Simulation summary

Q: What does HSE03 give for a sheet of CdI2-type tin(IV) selenide (1 layer thick)?
A: The EA is 5.15 eV.
In the lab, SnSe2 (P-3m1) shows an electron affinity of 5.18 eV (n-type).

Task: estimate the revPBE result for the (110) surface of zinc-blende GaSb (F-43m) (4.4 Å film).
Answer: EA 3.79 eV
Experimentally, it has an electron affinity of 4.06 eV (single crystal, (110) face, photoelectric threshold minus gap).

Task: estimate the DFT-PBEsol result for a (110)-oriented surface of chalcopyrite GaInP2 (4.0 Å slab).
Answer: EA 3.76 eV

Q: What does DFT-PBEsol give for a (001)-oriented surface of NaK4Cl5 (No. 87) (6.1 Å slab)?
A: The EA is 1.30 eV.

Q: What does WC give for a (001)-oriented surface of HfLa2BaO6 (No. 14) (4.4 Å slab)?
A: The EA is 0.84 eV.

Q: What does HSE03 give for a (100)-oriented surface of Ga3AsSb2 (No. 119) (4.2 Å slab)?
A: The EA is 3.83 eV.

Q: What does PBE+D3(BJ) give for a sheet of ZrHf3SSe7 (No. 8) (2-layer stack)?
A: The EA is 5.14 eV.

Q: What does vdW-DF2 give for a sheet of rhombohedral molybdenum disulphide (2-layer stack)?
A: The EA is 4.96 eV.
As measured, MoS2 (P63/mmc) has an electron affinity of 4 eV.